compound & space group & case & method & remark & result \\
\hline
hcp Ag & - & - & r2SCAN & - & density of states within about 0.2 eV of the Fermi level 0.279 states/eV per atom; mean Fermi velocity 13.80 10⁵ m/s \\
(010) TaPO surface & P2₁/c & 8.5 Å thin film & PBE & - & density of states within about 0.2 eV of the Fermi level 0.312 states/eV per atom \\
Ag₂Li & - & (001) film, thickness ≈ 14 Å, indexed as {0001} in the underlying hexagonal cell, Au substituted for the outermost Ag & PBE & - & density of states within about 0.2 eV of the Fermi level 0.285 states/eV per atom \\
L10 CoPt & P4/mmm & (110) surface, 3.8 Å film & PBE & - & density of states within about 0.2 eV of the Fermi level 1.521 states/eV per atom; spin polarisation near the Fermi level -73.63 %; largest spin moment on one atom 2.037 μB \\
Heusler Co₂MnSb & Fm-3m & - & LDA & doubtful & density of states within about 0.2 eV of the Fermi level 0.424 states/eV per atom; spin polarisation near the Fermi level 5.58 % \\
(100) Pd₂SrGe₂ surface & I4/mmm & 8.7 Å thin film & optB88-vdW & - & density of states within about 0.2 eV of the Fermi level 0.604 states/eV per atom \\
(11-20) ZnSiSb₂ surface & R3m & 6.4 Å thin film & r²SCAN+SOC & - & density of states within about 0.2 eV of the Fermi level 0.525 states/eV per atom \\
ZnPd₃ & P6₃/mmc & - & PBEsol & - & density of states within about 0.2 eV of the Fermi level 1.096 states/eV per atom \\
GeSSe & P2/m & sheet, 1 layer thick & PBE+D3(BJ) & - & density of states within about 0.2 eV of the Fermi level 0.148 states/eV per atom \\
(100) WGe₂ surface & I4/mmm & 11.6 Å thin film & PBE & - & density of states within about 0.2 eV of the Fermi level 0.505 states/eV per atom \\
ordered Zr₀.₂Ti₀.₈N & I4/mmm & - & LDA & - & density of states within about 0.2 eV of the Fermi level 0.397 states/eV per atom \\
(11-20) ordered InP₀.₅As₀.₅ surface & R-3m & 9.8 Å thin film & PBEsol & - & density of states within about 0.2 eV of the Fermi level 0.549 states/eV per atom \\
SnVS₂Se₂ & Pm & - & PBE+D3(BJ) & - & density of states within about 0.2 eV of the Fermi level 0.468 states/eV per atom; spin polarisation near the Fermi level 48.86 %; largest spin moment on one atom 0.838 μB \\
(110) rock-salt CeS surface & - & 7.9 Å thin film & PBEsol & doubtful & density of states within about 0.2 eV of the Fermi level 3.378 states/eV per atom \\
(111) NaTl-type CdLi surface & Fd-3m & 3.8 Å thin film & BLYP & doubtful & density of states within about 0.2 eV of the Fermi level 0.302 states/eV per atom \\
(0001) hexagonal close-packed Al surface & - & 9.4 Å thin film & MS2 & doubtful & density of states within about 0.2 eV of the Fermi level 0.499 states/eV per atom \\
MnCo2Pd & P4mm & (110) surface, 7.8 Å film & r2SCAN & - & density of states within about 0.2 eV of the Fermi level 0.603 states/eV per atom; spin polarisation near the Fermi level -48.07 %; largest spin moment on one atom 4.162 μB \\
CaEu & P-6m2 & (11-20) surface, 7.8 Å film & PBE & doubtful & density of states within about 0.2 eV of the Fermi level 1.467 states/eV per atom; spin polarisation near the Fermi level 33.21 % \\
SnIn & P4/mmm & - & LDA & - & density of states within about 0.2 eV of the Fermi level 0.488 states/eV per atom; mean Fermi velocity 11.11 10⁵ m/s \\
(110) SnCoAg₂ surface & F-43m & 9.0 Å thin film & PBEsol & - & density of states within about 0.2 eV of the Fermi level 1.032 states/eV per atom; spin polarisation near the Fermi level -53.30 %; largest spin moment on one atom 1.119 μB \\
2H-TaS2 & P63/mmc & sheet, 4 layers & PBE+D3(BJ) & - & density of states within about 0.2 eV of the Fermi level 0.745 states/eV per atom \\
(110) Al₃Ni₂Co surface & P4/mmm & 4.0 Å thin film & LDA & - & density of states within about 0.2 eV of the Fermi level 0.867 states/eV per atom \\
(010) MoHfP₂ surface & Imm2 & 8.6 Å thin film & PBE & - & density of states within about 0.2 eV of the Fermi level 0.554 states/eV per atom \\
CuMn₄ & R-3m & - & PBE & - & density of states within about 0.2 eV of the Fermi level 1.060 states/eV per atom \\
WMoSi4 & - & (100) film, about 9 Å thick ({110} on the underlying tetragonal axes), with V for the outermost Mo & r2SCAN & - & density of states within about 0.2 eV of the Fermi level 0.350 states/eV per atom; spin polarisation near the Fermi level -30.89 %; largest spin moment on one atom 1.424 μB \\
VO₂(R) & - & - & WC & - & density of states within about 0.2 eV of the Fermi level 0.476 states/eV per atom; spin polarisation near the Fermi level 94.91 %; largest spin moment on one atom 1.014 μB \\
(11-20) NiFeMn surface & P3m1 & 6.1 Å thin film & PBEsol & doubtful & density of states within about 0.2 eV of the Fermi level 1.629 states/eV per atom \\
(010) NiIrSi₂ surface & Pmc2₁ & 12.0 Å thin film & PBE & - & density of states within about 0.2 eV of the Fermi level 0.361 states/eV per atom \\
VS₂ & P-3m1 & sheet, layer count 4 & PBE & - & density of states within about 0.2 eV of the Fermi level 0.680 states/eV per atom \\
BiCu & P63/mmc & (11-20) surface, 6.6 Å film & r2SCAN & doubtful & density of states within about 0.2 eV of the Fermi level 0.548 states/eV per atom \\
MoNbN₂ & P6₃/mmc & - & PBE & - & density of states within about 0.2 eV of the Fermi level 0.283 states/eV per atom; shear modulus (Hill average) 228.7 GPa; Young's modulus (Hill average) 557.3 GPa; elastic constant C11 576.6 GPa; elastic constant C12 177.8 GPa; elastic constant C13 181.0 GPa \\
TaZrN & - & (100) film, about 8 Å thick, with Hf for the outermost Zr & PBEsol & - & density of states within about 0.2 eV of the Fermi level 0.825 states/eV per atom \\